DFT (LDA) gives intermetallic La7Sc (space group P-6m2) a near-Fermi-level density of states (DOS, window half-width ≈ 0.4 eV) of 1.827 states/eV per atom.
DFT (PBEsol) predicts that ordered Si0.125Ge0.875 (space group P-43m) has a V/N of 22.4 Å³ per atom.
DFT (PBE) predicts that CoNi2Si6 (space group Immm) has an E_form of -0.37 eV atom⁻¹.
DFT (LDA) predicts that a sheet of Zr2WTiSe8 (space group C2/m) (1 layer) has a vacuum work function of 5.40 eV.